First-principles data

Cu4SnGeS6 (Cm), +1% biaxial strain in the (100) plane / PET-OMat-S (machine-learned potential) / lowest ω_opt(Γ) (< 0 if imaginary) 54.79 cm-1
Ba2SbO6 (Fm-3m, cubic) / PBEsol / average volume per atom 16 Å³ per atom
Zr2TiS2Se4 (P3m1, trigonal) / LDA / theoretical band-gap energy 0.0 eV
Cd3In3P3Se2S (Cm, monoclinic) / HISS / frequency of the highest optical mode at Γ in the computed cell 359.2 cm-1 / formation energy referenced to the R3m phases of CdInPS and CdInPSe 0.071 meV/atom
FeCuP (P4/nmm, tetragonal) / PBEsol / formation energy per atom -0.4 eV atom⁻¹
PdAl5 (I4/mcm, tetragonal) / HSE06 / density of states N(E) averaged over approximately EF ± 0.4 eV 0.215 states/eV per atom
Ni2Sn (Fd-3m) / r2SCAN / formation energy per atom 0.1 eV atom⁻¹
stibnite Sb2S3 (Pnma, orthorhombic), +1% uniaxial strain along [001] / HSE06+D3 / theoretical band-gap energy 1.9 eV; vs measured: unstrained Sb2S3 (orthorhombic, Pnma): band gap = 1.72 eV (298 K, direct)